Simulation summary

crystal, symmetry, system, method, result
CrSi2, "Fddd, orthorhombic", +1% equibiaxial strain in (001), HSE06, lowest optical phonon frequency at Γ (imaginary shown as negative) 188.7 cm^-1
In3GaSb4, Pm, -, r2SCAN, lowest optical phonon frequency at Γ (imaginary shown as negative) 32.07 cm^-1
Cu8Ga, "I4/mmm, tetragonal", -, PBEsol, lowest optical phonon frequency at Γ (imaginary shown as negative) 140.7 cm^-1
BaCaCO3F2, "P63/mmc, hexagonal", -, r2SCAN, lowest optical phonon frequency at Γ (imaginary shown as negative) 64.77 cm^-1; direction-averaged optical dielectric constant 2.684; mean long-wavelength refractive index 1.638; linear birefringence (e-ray index minus o-ray index) -0.090